We ran r²SCAN on substitutional W on the Ru site in cubic TiRu (Pm-3m, no. 221) (remark: not checked against measurements) and found that its dissolution energy of W with elemental bulk W and Ru as reference states is 1.61 eV.

When a C interstitial in orthorhombic iridium monosilicide (Pnma, no. 62) (energetically preferred site, C with 3 Ir and 2 Si neighbors, CH4 as the C source, H2 released) is calculated with PBEsol on rescaled r²SCAN geometries (remark: not checked against measurements), the solution energy E_sol excluding zero-point energy is 3.88 eV and the impurity solution energy after r2SCAN zero-point correction is 3.34 eV.

When an excess Mo atom in non-crystalline Si2N2O (in charge state +3, EF = (E_VBM + E_CBM)/2, averaged over the most favourable site per cell) is calculated with r²SCAN+rVV10 on r²SCAN geometries (remark: not checked against measurements; a learned potential made the glass; the guest binds to a flaw of the glass in some cells), the solution energy with respect to elemental bulk Mo is 6.32 eV and the insertion energy relative to an isolated Mo atom is 0.33 eV.

We ran r²SCAN+rVV10 on r²SCAN geometries on an extra Ru atom in amorphous Zr2Al2O7 (charge +1, Fermi level at mid-gap, mean over cells' lowest sites) (remark: not checked against measurements; a learned potential made the glass; the glass settled further in some cells) and found that its solution energy with respect to elemental bulk Ru is 2.89 eV and its insertion energy relative to an isolated Ru atom is -3.78 eV.

When substitutional W on the Ti site in orthorhombic titanium disilicide (Fddd, no. 70) (rich limits from the elemental reference phases or the onset of spontaneous vacancy formation, neglecting secondary compound phases) is calculated with PBEsol on r²SCAN geometries (remark: not checked against measurements), the heat of solution of bulk tungsten at the Ti-rich limit is 0.52 eV and the heat of solution of bulk tungsten at the Si-rich limit is -1.49 eV.

We ran r²SCAN+rVV10 on r²SCAN geometries on an interstitial Ru in p-OSG (SiCOH), CH3/Si = 2/3 (in the 0 charge state, mean over the most stable site of each cell) (remark: not checked against measurements; the glass is a bond-switching model) and found that its solution energy with respect to elemental bulk Ru is 4.41 eV and its insertion energy relative to an isolated Ru atom is -2.26 eV.

When an extra Mo atom in hydrogenated amorphous carbon (a-C:H) with 36% H (charge 0, mean over cells' lowest sites) is calculated with r²SCAN (remark: not checked against measurements; the glass is a bond-switching model; an electronic state is unsure), the solution energy with respect to elemental bulk Mo is 2.13 eV and the insertion energy relative to an isolated Mo atom is -3.49 eV.

We ran r²SCAN on an extra Cu atom in amorphous Zn2SiO4 (charge -1, Fermi level at mid-gap, mean over cells' lowest sites) (remark: not checked against measurements; a learned potential made the glass) and found that its solution energy with respect to elemental bulk Cu is 2.61 eV and its insertion energy relative to an isolated Cu atom is -1.29 eV.

We ran PBE0-D3(BJ) on r²SCAN+rVV10 geometries on one N2 molecule in hydrogenated amorphous silicon carbonitride (SiCN:H) with 39% H (modelled as Si36N22C28H54) (at one cell's lowest site, centred 3 Å from the nearest atom of the undisturbed glass, closest contact N to H 2.77 Å) (remark: not checked against measurements; the glass is a bond-switching model) and found that its insertion energy (from the gas phase, negative when bound) is -0.31 eV.

When substitutional Mn on the Mo site in tetragonal dimolybdenum nitride (I41/amd, no. 141) (rich limits from the elemental reference phases or the onset of spontaneous vacancy formation, neglecting secondary compound phases) is calculated with optB86b-vdW on r²SCAN geometries (remark: not checked against measurements; the host's order may not be its lowest; the perfect host can distort, which makes this less sure; may not be converged with the cell's size), the heat of solution of bulk manganese at the Mo-rich limit is -0.40 eV and the heat of solution of bulk manganese at the N-rich limit is -0.65 eV.

When an excess Na atom in non-crystalline Al3O3N (in charge state +1, EF = (E_VBM + E_CBM)/2, averaged over the most favourable site per cell) is calculated with DD-PBE0 on r²SCAN geometries (remark: not checked against measurements; a learned potential made the glass; the glass settled further in some cells), the insertion energy relative to an isolated Na atom is -2.22 eV.

We ran PBE0-D3(BJ) on r²SCAN+rVV10 geometries on one Cl2 molecule in SiOCN glass (H atomic fraction 11%, model stoichiometry Si40O40N18C10H14) (deepest energy well in a single cell, centered 3.14 Å from the closest atom of the undisturbed matrix, with a closest contact of 2.40 Å between Cl and H) (remark: not checked against measurements; the glass is a bond-switching model; for the intact gas, which may also react with the glass) and found that its insertion energy (from the gas phase, negative when bound) is -0.71 eV.

We ran r²SCAN on an extra Mg atom in amorphous Ta50N32O18 (relaxed from the largest voids, mean over sites) (remark: not checked against measurements; a learned potential made the glass; the glass settled further at some sites) and found that its solution energy with respect to elemental bulk Mg is -1.34 eV.

We ran optB86b-vdW on r²SCAN geometries on Pd on Al's site in TiAl3 (I4/mmm) (the lowest of the inequivalent sites, rich limits set by the pure elements or spontaneous vacancies, ignoring other compounds) (remark: not checked against measurements) and found that its heat of solution of bulk palladium at the Ti-rich limit is -0.73 eV and its heat of solution of bulk palladium at the Al-rich limit is -0.19 eV.

When one He atom in non-crystalline SiO2 with 1 mol of OH per 6 mol of Si (simulation cell Si36O75H6) (at one cell's lowest site, centred 3.2 Å from the nearest atom of the undisturbed glass, closest contacts He to O 3.20 Å and He to O 3.21 Å) is calculated with r²SCAN+rVV10 (remark: not checked against measurements; the glass is a bond-switching model), the insertion energy (from the gas phase, negative when bound) is -0.05 eV and the vibrational zero-point contribution to the solution energy E_sol is 0.01 eV.

We ran RPBE on rescaled r²SCAN geometries on an O interstitial in hexagonal ruthenium (P63/mmc, no. 194) (minimum-energy position, CN = 4 (O–Ru), via dissociation of H2O into dissolved O and free H2) (remark: the same calculation in r2SCAN missed its lab check on heats of solution) and found that its solution energy E_sol excluding zero-point energy is 3.93 eV and its impurity solution energy after r2SCAN zero-point correction is 3.76 eV.

When vacancy-trapped carbon in cubic vanadium (Im-3m, no. 229) (C coordination: 6 V, incl. E_f(vacancy), C source: CH4, H2 released) is calculated with RPBE on rescaled r²SCAN geometries (remark: not checked against measurements; run without spin, though r2SCAN would give the crystal moments), the solution energy E_sol excluding zero-point energy is 2.47 eV and the impurity solution energy after r2SCAN zero-point correction is 1.94 eV.

We ran PBEsol on rescaled r²SCAN geometries on interstitial N in Ni3Si (Pm-3m) (most stable site, N next to 6 Ni, N taken from N2 gas) (remark: not checked against measurements) and found that its solution energy E_sol excluding zero-point energy is 1.64 eV and its impurity solution energy after r2SCAN zero-point correction is 1.70 eV.

We ran RPBE on r²SCAN geometries on substitutional Au on the Cu site in tetragonal copper dialuminide (I4/mcm, no. 140) (remark: not checked against measurements) and found that its dissolution energy of Au with elemental bulk Au and Cu as reference states is -0.11 eV.

When interstitial Ru in ZrN (Fm-3m) is calculated with RPBE on r²SCAN geometries (remark: not checked against measurements), the Ru defect formation energy (reference: elemental bulk Ru) is 8.22 eV.

We ran PBEsol on r²SCAN geometries on an excess Rh atom in non-crystalline HfO2 (in charge state +3, EF = (E_VBM + E_CBM)/2, averaged over the most favourable site per cell) (remark: not checked against measurements; a learned potential made the glass; the glass settled further in some cells) and found that its solution energy with respect to elemental bulk Rh is 3.30 eV and its insertion energy relative to an isolated Rh atom is -3.37 eV.

When one Kr atom in hydrogenated amorphous silicon nitride (SiN:H) with 20% H (modelled as Si44N62H26) (at one cell's lowest site, centred 2.15 Å from the nearest atom of the undisturbed glass, closest contact Kr to H 2.34 Å) is calculated with r²SCAN on r²SCAN+rVV10 geometries (remark: not checked against measurements; the glass is a bond-switching model), the insertion energy (from the gas phase, negative when bound) is 1.05 eV.

We ran r²SCAN+rVV10 on r²SCAN geometries on an Cu-atom interstitial in amorphous SiCN:H film material with hydrogen concentration of 21 at.% (in charge state +1, EF = (E_VBM + E_CBM)/2, averaged over the most favourable site per cell) (remark: not checked against measurements; the glass is a bond-switching model; the guest binds to a flaw of the glass in some cells; the glass settled further in some cells) and found that its solution energy with respect to elemental bulk Cu is 1.11 eV and its insertion energy relative to an isolated Cu atom is -3.03 eV.

We ran r²SCAN+rVV10 on one Xe atom in densified SiO2 glass (deepest energy well in a single cell, centered 2.41 Å from the closest atom of the undisturbed matrix, with a closest contact of 2.92 Å between Xe and O) (remark: not checked against measurements; the glass is a bond-switching model) and found that its insertion energy (from the gas phase, negative when bound) is 1.15 eV and its vibrational zero-point contribution to the solution energy E_sol is 0.02 eV.